First-principles data

compound, space group, system, theory, remark, result
Nb2TaSiGe5, "C2, no. 5", biaxially strained by -2.4% in the (001) plane, r²SCAN, -, DOS within ~0.2 eV of E_F 0.376 states/eV per atom; energy relative to the unstrained structure 22.02 meV atom⁻¹; mean in-plane stress σ_∥ (positive = tensile) -9.795 GPa
TiPt2S2Se4, "P3m1, no. 156", -, GFN1-xTB (tight binding), doubtful: it relaxed to a cell whose proportions differ from the given one's by over 8%, volume per atom 18 Å³/atom
PdNb2S6, "C2/m, no. 12", biaxially strained by +1.2% in the (010) plane, vdW-DF2, -, volume per atom 22 Å³/atom
HfTi2W2N5, "R3m, no. 160", -, SevenNet-l3i5 (machine-learned potential), doubtful: it relaxed to a cell whose proportions differ from the given one's by over 8%; without LO-TO splitting, highest optical phonon frequency at Γ 602 cm-1
Ag2InGaSeTe3, "P1, no. 1", "50% unlike-species pairs, P1 ordering", MACE-MPA-0 (machine-learned potential), -, formation energy -0.3 eV atom⁻¹
LaIrGa2, "Cmcm, no. 63", -, vdW-DF-C09, -, DOS within ~0.2 eV of E_F 0.670 states/eV per atom
Sc4AsS4, "C2/m, no. 12", "[100] axis strained by +4.5%, remaining dimensions unchanged", DFT-LDA, -, DOS within ~0.2 eV of E_F 0.294 states/eV per atom
Sb4N6O, Pnnm, -, GGA-PBEsol, doubtful, average high-frequency dielectric constant 5.044; zero-frequency electronic refractive index (directional average) 2.246
MoMnAs, "P4/nmm, no. 129", +1.5% uniaxial strain parallel to [100], GGA-PBEsol, -, computed VBM–CBM gap 0.0 eV
UPd2Ga3, "P6/mmm, no. 191", -, HSE, not the ground state; doubtful: it includes the strain energy of another functional's geometry, formation energy -0.8 eV atom⁻¹
CdZnS2, P-4m2, -1.6% biaxial strain in the (110) plane, vdW-DF-cx, -, energy relative to the unstrained structure 2.277 meV atom⁻¹; mean in-plane stress σ_∥ (positive = tensile) -1.023 GPa
NaSrHgBi, "F-43m, no. 216", "-4.5% biaxial strain in (001), no Poisson relaxation", HSE03, doubtful, orientationally averaged effective hole mass (harmonic average) 0.235 mₑ